DFT results

Formula; Functional; Remark; Diffusion activation energy Q, including any defect formation [eV]
migration of Ca atoms through the bulk rhodium lattice; RPBE; the same calculation in r2SCAN missed its lab check; 2.91